Calculated properties

Compound & Symmetry & Case & Method & Remark & Result \\
\hline
LaZnSi & P63/mmc & (11-20) surface, 4.2 Å film & BLYP & - & DOS near E$_F$ (about ±0.2 eV) 0.964 states/eV per atom \\
Ta5Ru & C2/m & (100) surface, 9.7 Å film & optB86b-vdW & - & DOS near E$_F$ (about ±0.2 eV) 1.033 states/eV per atom \\
PtNiZn3 & C2/c & (110) surface, 8.2 Å film & DFT-LDA & - & DOS near E$_F$ (about ±0.2 eV) 0.371 states/eV per atom \\
(11$\bar{2}$0)-oriented trigonal Hf$_2$N$_4$TiZr surface & P3m1 & film thickness 6.2 Å & DFT (PBEsol) & - & DOS near E$_F$ (about ±0.2 eV) 0.640 states/eV per atom \\
tetragonal Mg$_3$Pd$_2$Pt & P4/mmm & - & MS-B86bl & - & DOS near E$_F$ (about ±0.2 eV) 0.234 states/eV per atom \\
Zr2InN & R-3m & (11-20) surface, 8.1 Å film & r2SCAN+SOC & - & DOS near E$_F$ (about ±0.2 eV) 0.542 states/eV per atom \\
(101)-oriented tetragonal Ag$_5$MgSc$_4$ surface & P4/mmm & film thickness 9.8 Å & hybrid DFT (HSE06) & - & DOS near E$_F$ (about ±0.2 eV) 0.569 states/eV per atom \\
(001)-oriented tetragonal N$_2$TiZr surface & I4$_1$/amd & film thickness 10.9 Å & DFT-LDA & - & DOS near E$_F$ (about ±0.2 eV) 0.424 states/eV per atom \\
CrIr2Zn & P4/mmm & (110) surface, 3.8 Å film & DFT (r2SCAN) & - & DOS near E$_F$ (about ±0.2 eV) 1.115 states/eV per atom \\
(10$\bar{1}$1)-oriented rhombohedral Au$_2$Ni$_3$Sn$_2$ surface & R$\bar{3}$m & film thickness 11.0 Å & DFT (PBEsol) & - & DOS near E$_F$ (about ±0.2 eV) 0.609 states/eV per atom \\
CoAl5 & P-3m1 & (11-20) surface, 8.4 Å film & DFT-LDA & doubtful & DOS near E$_F$ (about ±0.2 eV) 0.596 states/eV per atom \\
(0001)-oriented rhombohedral Cu$_2$Mg$_4$Zn surface & R$\bar{3}$m & film thickness 21.1 Å & hybrid DFT (HSE06) & - & DOS near E$_F$ (about ±0.2 eV) 0.290 states/eV per atom \\
MgLa3Y2 & P4/mmm & - & DFT (PBEsol) & - & DOS near E$_F$ (about ±0.2 eV) 1.409 states/eV per atom; isotropic shear modulus μ (Hill approximation) 16.12 GPa; isotropic Young's modulus in the Voigt–Reuss–Hill (VRH) scheme 41.72 GPa; elastic constant C$_{11}$ 57.32 GPa; elastic constant C$_{12}$ 10.15 GPa; elastic constant C$_{13}$ 32.21 GPa \\
NbAu2 & Cmcm & - & hybrid DFT (HSE06) & - & DOS near E$_F$ (about ±0.2 eV) 0.350 states/eV per atom \\
monoclinic STe$_3$Ti$_2$ & Pm & - & DFT-LDA & - & DOS near E$_F$ (about ±0.2 eV) 0.423 states/eV per atom \\
Sc2SbTe & R-3m & (11-20) surface, 6.2 Å film & TASK & - & DOS near E$_F$ (about ±0.2 eV) 0.405 states/eV per atom \\
(100)-oriented tetragonal IrNi$_2$Rh surface & I$\bar{4}$m2 & film thickness 5.4 Å & HISS+SOC & - & DOS near E$_F$ (about ±0.2 eV) 0.556 states/eV per atom \\
La3CoBi & I4/mcm & (100) surface, 14.9 Å film & hybrid DFT (HSE06) & - & DOS near E$_F$ (about ±0.2 eV) 0.576 states/eV per atom \\
tetragonal PdRuTi$_4$ & P4/mmm & - & OFR2 & - & DOS near E$_F$ (about ±0.2 eV) 0.694 states/eV per atom \\
SrMgAg & P4/nmm & (100) surface, 4.5 Å film & r2SCAN+SOC & - & DOS near E$_F$ (about ±0.2 eV) 0.585 states/eV per atom \\
(100)-oriented tetragonal Ge$_2$LaNiRu surface & I$\bar{4}$m2 & film thickness 10.2 Å & optB88-vdW & - & DOS near E$_F$ (about ±0.2 eV) 0.469 states/eV per atom \\
(010)-oriented monoclinic Ga$_2$MgRu surface & P2$_1$/c & film thickness 7.4 Å & DFT (PBEsol) & - & DOS near E$_F$ (about ±0.2 eV) 0.506 states/eV per atom \\
(100)-oriented tetragonal Au$_2$CaSi$_2$ surface & I4/mmm & film thickness 6.5 Å & DFT (PBEsol) & doubtful & DOS near E$_F$ (about ±0.2 eV) 0.380 states/eV per atom \\
monoclinic potassium hexabromoosmate(IV) & C2/m & - & DFT (PBEsol) & - & DOS near E$_F$ (about ±0.2 eV) 0.541 states/eV per atom; electron spin polarization in an energy window around E$_F$ -97.54 %; largest atomic spin magnetic moment 1.262 μ_B \\